Simulation summary

With DFT (r2SCAN), we obtain for magnesium metavanadate (#12) a total magnetic moment per atom of 0.00 Bohr magnetons per atom. Calculations on barium vanadate chloride apatite with r2SCAN+U yield a total magnetic moment per atom of 0.00 Bohr magnetons per atom.